DFT results

optB88-vdW on rev-vdW-DF2 geometries predicts that an ordered monolayer of the carboxylic acid C9H18O2 (R-COOH → RCOO* + ½ H2, R = octyl) on bare Ti(0001) (remark: not checked against measurements; r2SCAN+rVV10's magnetism here may be an artefact; a small difference, which magnifies errors; at one density or more, a carboxylate has bent over, and binds through its carbon too; at one density or more, without spin, though the layer may be magnetic) has a reaction energy per added molecule (on going from 3.85 to 4.49 per nm², negative if favourable) of -5.9 eV and a reaction energy per added molecule (on going from 4.49 to 5.39 per nm², negative if favourable) of -3.7 eV.
BEEF-vdW on rev-vdW-DF2 geometries predicts that an ordered monolayer of the thiol C12H23F3S (R-SH → RS* + H*, R = 12,12,12-trifluorododecyl, H* on a surface anion) on bare rutile SnO2(110) (remark: not checked against measurements; sensitive to the slab's thickness; a small difference, which magnifies errors) has a reaction energy per added molecule (on going from 2.33 to 3.11 per nm², negative if favourable) of -1.3 eV and a reaction energy per added molecule (on going from 3.11 to 4.66 per nm², negative if favourable) of -0.1 eV.
rev-vdW-DF2 gives an ordered monolayer of the alkyne C10H18 (R-C≡CH → RCC* + ½ H2, R = octyl) on clean Pt(111) (remark: not checked against measurements; a small difference, which magnifies errors) a reaction energy per added molecule (on going from 3.75 to 4.28 per nm², negative if favourable) of -1.2 eV and a reaction energy per added molecule (on going from 4.28 to 5.00 per nm², negative if favourable) of -2.0 eV.
r2SCAN+rVV10 on rev-vdW-DF2 geometries predicts that an ordered monolayer of the alcohol C12H26O (R-OH → RO* + ½ H2, R = dodecyl) on bare Ag(111) (remark: not checked against measurements; a small difference, which magnifies errors) has a reaction energy per added molecule (on going from 3.97 to 4.63 per nm², negative if favourable) of -1.0 eV and a reaction energy per added molecule (on going from 4.63 to 5.56 per nm², negative if favourable) of -0.8 eV.
r2SCAN+rVV10 on rev-vdW-DF2 geometries predicts that an ordered monolayer of the sulfonic acid C4H10O3S (R-SO3H → RSO3* + H*, R = butyl, H* on a surface anion) on bare β-Ga2O3(010) (remark: not checked against measurements; the uncoated surface has a lower, rebuilt form; a small difference, which magnifies errors) has a reaction energy per added molecule (on going from 1.46 to 2.91 per nm², negative if favourable) of -3.0 eV and a reaction energy per added molecule (on going from 2.91 to 4.37 per nm², negative if favourable) of -2.8 eV.
optB88-vdW on rev-vdW-DF2 geometries gives an ordered monolayer of the alcohol C12H26O (R-OH → RO* + H*, R = dodecyl, H* on a surface anion) on clean RuO2(110) surface (remark: not checked against measurements; r2SCAN+rVV10's magnetism here may be an artefact; a small difference, which magnifies errors; at one density or more, without spin, though the layer may be magnetic) a reaction energy per added molecule (on going from 2.55 to 3.40 per nm², negative if favourable) of -2.5 eV.
rev-vdW-DF2 predicts that an ordered monolayer of the alcohol C8H18O (R-OH → RO* + H*, R = octyl, H* on a surface anion) on bare tetragonal SrTiO3(001), TiO2-ended (remark: not checked against measurements; a small difference, which magnifies errors) has a reaction energy per added molecule (on going from 3.30 to 4.95 per nm², negative if favourable) of -1.6 eV.
optB88-vdW on rev-vdW-DF2 geometries gives an ordered monolayer of the phosphonic acid C8H19O3P (R-PO(OH)2 → RPO3H* + ½ H2, R = octyl) on theta-TaN(0001) terminated by Ta (remark: not checked against measurements; the uncoated surface has a lower, rebuilt form; a small difference, which magnifies errors; at one density or more, a head's P has sunk onto the metal, so it's no plain phosphonate; at one density or more, a packing that reacted further is lower, so the layer may not last; at one density or more, a proton has passed between the heads, so the equation gives their average form) a reaction energy per added molecule (on going from 3.36 to 3.84 per nm², negative if favourable) of -7.2 eV and a reaction energy per added molecule (on going from 3.84 to 4.48 per nm², negative if favourable) of -3.0 eV.
rev-vdW-DF2 gives an ordered monolayer of the carboxylic acid C19H38O2 (R-COOH → RCOO* + H*, R = octadecyl, H* on a surface anion) on bare α-Al2O3(1-102) (remark: not checked against measurements; a small difference, which magnifies errors) a reaction energy per added molecule (on going from 2.74 to 4.11 per nm², negative if favourable) of -4.9 eV.
r2SCAN+rVV10 on rev-vdW-DF2 geometries gives an ordered monolayer of the phosphonic acid C18H39O3P (R-PO(OH)2 → RPO3* + H2, R = octadecyl) on clean Ni(111) (remark: not checked against measurements; a small difference, which magnifies errors) a reaction energy per added molecule (on going from 3.21 to 3.85 per nm², negative if favourable) of -0.2 eV and a reaction energy per added molecule (on going from 3.85 to 4.81 per nm², negative if favourable) of -4.8 eV.
r2SCAN+rVV10 on rev-vdW-DF2 geometries gives an ordered monolayer of the sulfonic acid C8H18O3S (R-SO3H → RSO3* + H*, R = octyl, H* on a surface anion) on bare AlN(10-10) (remark: not checked against measurements; a small difference, which magnifies errors) a reaction energy per added molecule (on going from 2.59 to 3.24 per nm², negative if favourable) of -6.2 eV and a reaction energy per added molecule (on going from 3.24 to 4.32 per nm², negative if favourable) of -3.3 eV.
optB88-vdW on rev-vdW-DF2 geometries gives an ordered monolayer of the carboxylic acid C5H10O2 (R-COOH → RCOO* + H*, R = butyl, H* on a surface anion) on clean GaN(10-10) surface (remark: not checked against measurements; a small difference, which magnifies errors) a reaction energy per added molecule (on going from 2.43 to 3.04 per nm², negative if favourable) of -4.0 eV and a reaction energy per added molecule (on going from 3.04 to 4.06 per nm², negative if favourable) of -2.6 eV.
r2SCAN+rVV10 on rev-vdW-DF2 geometries gives an ordered monolayer of the carboxylic acid C5H10O2 (R-COOH → RCOO* + H*, R = butyl, H* on a surface anion) on bare rutile GeO2(110) (remark: not checked against measurements; sensitive to the slab's thickness; a small difference, which magnifies errors; at one density or more, protons moved, so the layer isn't quite the equation's product) a reaction energy per added molecule (on going from 3.74 to 4.20 per nm², negative if favourable) of -0.9 eV.
optB88-vdW on rev-vdW-DF2 geometries gives an ordered monolayer of the alcohol C8H18O (R-OH → RO* + ½ H2, R = octyl) on clean Cu(100) (remark: not checked against measurements; a small difference, which magnifies errors) a reaction energy per added molecule (on going from 3.94 to 4.51 per nm², negative if favourable) of -1.6 eV and a reaction energy per added molecule (on going from 4.51 to 5.26 per nm², negative if favourable) of -1.5 eV.
optB88-vdW on rev-vdW-DF2 geometries predicts that an ordered monolayer of the thiol C4H10S (R-SH → RS* + H*, R = butyl, H* on a surface anion) on bare hexagonal La2O3(0001) (remark: not checked against measurements; a small difference, which magnifies errors; at one density or more, includes a rearrangement of the surface) has a reaction energy per added molecule (on going from 2.99 to 3.74 per nm², negative if favourable) of -2.8 eV and a reaction energy per added molecule (on going from 3.74 to 4.99 per nm², negative if favourable) of 0.2 eV.
optB88-vdW on rev-vdW-DF2 geometries gives an ordered monolayer of the phosphonic acid C8H19O3P (R-PO(OH)2 → RPO3* + H2, R = octyl) on clean Al(111) (remark: not checked against measurements; a thicker slab binds a little more weakly; a small difference, which magnifies errors) a reaction energy per added molecule (on going from 3.63 to 4.15 per nm², negative if favourable) of -4.5 eV.